r²SCAN gives tetragonal Fe₂Al₂Ge [I4/mmm] a magnetic moment per atom of 0.00 μB/atom.
r²SCAN predicts that orthorhombic FeTaO₄ [Pmc2₁] has a magnetization allowing for noncollinear spins of 0.00 T and a net magnetic moment per magnetic atom with unconstrained spin directions of 0.00 Bohr magnetons.